{"compound": "Cu_4/θ-TaN(0001):NH (1 ML, on the next N sites)", "method": "DFT (PBEsol)", "remark": "an idealized termination; the same calculation in r2SCAN+rVV10 missed its lab check; reactions weren't searched for, so a lower one may exist", "energy of the configuration with broken surface bonds relative to the lowest-energy intact one [eV]": -0.68}
{"compound": "6-atom manganese nucleus on the clean GaAs(110) surface", "method": "r2SCAN+rVV10", "remark": "this method missed its lab check; reactions weren't searched for, so a lower one may exist", "energy of the configuration with broken surface bonds relative to the lowest-energy intact one [eV]": -0.17}
{"compound": "Mn_2 cluster on Ru(0001) fully covered with H occupying the fcc hollow sites", "method": "r2SCAN+rVV10", "remark": "this method missed its lab check; reactions weren't searched for, so a lower one may exist", "energy of the configuration with broken surface bonds relative to the lowest-energy intact one [eV]": -0.86}
{"compound": "a 5-atom Re cluster on bare monoclinic HfO2(-111)", "method": "r2SCAN+rVV10", "remark": "this method missed its lab check; reactions weren't searched for, so a lower one may exist", "energy of the configuration with broken surface bonds relative to the lowest-energy intact one [eV]": -0.03}
{"compound": "Ti_5 cluster supported on bare rutile TiO2(110)", "method": "r2SCAN+rVV10", "remark": "depends on the slab's thickness; this method missed its lab check; reactions weren't searched for, so a lower one may exist", "energy of the configuration with broken surface bonds relative to the lowest-energy intact one [eV]": -1.68}
{"compound": "Nb6/MoS2 monolayer, freestanding, with 1 in 16 top S atoms vacant", "method": "r2SCAN+rVV10", "remark": "this method missed its lab check; reactions weren't searched for, so a lower one may exist", "energy of the configuration with broken surface bonds relative to the lowest-energy intact one [eV]": -2.15}
{"compound": "a 4-atom Re cluster on bare C54-TiSi2(001)", "method": "r2SCAN+rVV10", "remark": "the thin slab distorts; the surface is metastable, as it has a lower form; this method missed its lab check; reactions weren't searched for, so a lower one may exist", "energy of the configuration with broken surface bonds relative to the lowest-energy intact one [eV]": -2.66}
{"compound": "a 5-atom Fe cluster on bare Si(100), with buckled dimers (p(2×2))", "method": "r2SCAN+rVV10", "remark": "this method missed its lab check; reactions weren't searched for, so a lower one may exist", "energy of the configuration with broken surface bonds relative to the lowest-energy intact one [eV]": -0.28}